Q: What does r²SCAN+rVV10 give for Cu2MgGeTe4 (space group I-42m, #121)?
A: The calculated density is 5.44 g/cm3, the E_hull (compound itself excluded from the hull) is 31 meV/atom and the E_coh per atom is 3.33 eV/atom.

Task: estimate the DFT (r2SCAN) result for GdCd2Sn (space group I4/mmm, #139).
Answer: calculated density 8.27 g/cm3, E_hull (compound itself excluded from the hull) 262 meV/atom, E_coh per atom 2.54 eV/atom and electronic DOS g(E_F) 0.70 per eV per atom

Q: What does r²SCAN+rVV10 give for Ba2Au3Sn (space group Pmm2, #25)?
A: The calculated density is 9.50 g/cm3, the E_hull (compound itself excluded from the hull) is 45 meV/atom, the E_coh per atom is 3.97 eV/atom and the electronic DOS g(E_F) is 0.38 per eV per atom.

Task: estimate the DFT (r2SCAN) result for Ti12Al12Si12H (space group Amm2) (no spin).
Answer: calculated density 3.82 g/cm3, E_coh per atom 4.73 eV/atom and electronic DOS g(E_F) 0.366 per eV per atom

Q: What does r²SCAN+rVV10 give for Bi2GeSe4 (space group R3m, #160)?
A: The calculated density is 7.01 g/cm3, the E_hull (compound itself excluded from the hull) is 47 meV/atom and the E_coh per atom is 3.19 eV/atom.

Task: estimate the DFT (r2SCAN) result for Ba2SrUO6 (space group R-3).
Answer: calculated density 6.63 g/cm3, E_hull (compound itself excluded from the hull) 7 meV/atom and E_coh per atom 6.18 eV/atom

Task: estimate the DFT (r2SCAN) result for V20RuSi4C7 (space group Cmm2, #35).
Answer: calculated density 6.16 g/cm3, E_hull (compound itself excluded from the hull) 148 meV/atom, E_coh per atom 5.84 eV/atom and electronic DOS g(E_F) 0.50 per eV per atom

Task: estimate the DFT (r2SCAN) result for TiW3 (space group Immm, #71).
Answer: calculated density 15.74 g/cm3, E_hull (compound itself excluded from the hull) 23 meV/atom, E_coh per atom 7.21 eV/atom and electronic DOS g(E_F) 0.74 per eV per atom

Task: estimate the r²SCANh result for ordered Sc1.5Ga0.5N (space group P63/mmc, #194).
Answer: calculated density 4.53 g/cm3 and E_hull (compound itself excluded from the hull) 48 meV/atom

Q: What does r²SCAN+rVV10 give for Zr2Ir (space group I4/mcm, #140)?
A: The calculated density is 10.29 g/cm3, the E_coh per atom is 7.23 eV/atom and the electronic DOS g(E_F) is 1.01 per eV per atom.

Q: What does DFT-PBEsol give for Ti2NbSi2 (space group P4/mbm)?
A: The calculated density is 5.41 g/cm3, the E_hull (compound itself excluded from the hull) is 15 meV/atom and the electronic DOS g(E_F) is 0.44 per eV per atom.

Task: estimate the r²SCAN+rVV10 result for TlIn5Se7 (space group P21/m, #11).
Answer: calculated density 6.52 g/cm3, E_hull (compound itself excluded from the hull) -10 meV/atom and E_coh per atom 3.31 eV/atom

Q: What does DFT (r2SCAN) give for Zr2Sb (space group I4/mmm, #139)?
A: The calculated density is 7.42 g/cm3, the E_hull (compound itself excluded from the hull) is -26 meV/atom, the E_coh per atom is 5.37 eV/atom and the electronic DOS g(E_F) is 0.63 per eV per atom.

Q: What does DFT (r2SCAN) give for Mo2AlGe3 (space group P1)?
A: The calculated density is 8.08 g/cm3, the E_hull (compound itself excluded from the hull) is 17 meV/atom, the E_coh per atom is 4.60 eV/atom and the electronic DOS g(E_F) is 0.30 per eV per atom.

Task: estimate the DFT (r2SCAN) result for Ti3Ni2Zn3 (space group P-62m, #189).
Answer: calculated density 6.65 g/cm3, E_hull (compound itself excluded from the hull) 48 meV/atom, E_coh per atom 3.78 eV/atom and electronic DOS g(E_F) 0.72 per eV per atom

Q: What does r²SCAN+U+rVV10 give for AuScO2 (space group P63/mmc, #194)?
A: The calculated density is 8.33 g/cm3.

Task: estimate the r²SCAN+rVV10 result for BaNb2O6 (space group Pmma, #51).
Answer: calculated density 5.53 g/cm3, E_hull (compound itself excluded from the hull) 38 meV/atom and E_coh per atom 6.78 eV/atom
Experimentally, BaNb2O6 (phase not stated) has a density of 5.44 g/cm³.

Task: estimate the DFT-PBEsol result for shandite-type Ni3In2Se2.
Answer: calculated density 8.06 g/cm3, E_hull (compound itself excluded from the hull) -37 meV/atom and electronic DOS g(E_F) 0.58 per eV per atom

Q: What does HSEsol give for Ag16In15AsSe16S16 (space group C2, #5)?
A: The calculated density is 5.42 g/cm3 and the E_hull (compound itself excluded from the hull) is 20 meV/atom.

Q: What does r²SCAN+U give for Zn2V3O8 (space group P63mc, #186)?
A: The calculated density is 4.99 g/cm3 and the E_hull (compound itself excluded from the hull) is 35 meV/atom.

Q: What does r²SCAN+rVV10 give for ordered Sn0.5Ge0.5Se (space group Pmc21, #26)?
A: The calculated density is 5.73 g/cm3, the E_hull (compound itself excluded from the hull) is 21 meV/atom and the E_coh per atom is 3.57 eV/atom.

Q: What does DFT (r2SCAN) give for AuScS2 (space group R-3m, #166)?
A: The calculated density is 5.59 g/cm3, the E_hull (compound itself excluded from the hull) is 24 meV/atom and the E_coh per atom is 4.73 eV/atom.

Task: estimate the DFT (r2SCAN) result for Nb3Ni3Ga2 (space group Cmcm).
Answer: calculated density 8.53 g/cm3, E_hull (compound itself excluded from the hull) 133 meV/atom, E_coh per atom 5.13 eV/atom and electronic DOS g(E_F) 0.80 per eV per atom

Task: estimate the DFT (r2SCAN) result for Cu2InBS4 (space group I-4, #82).
Answer: calculated density 4.53 g/cm3, E_hull (compound itself excluded from the hull) 27 meV/atom and E_coh per atom 4.04 eV/atom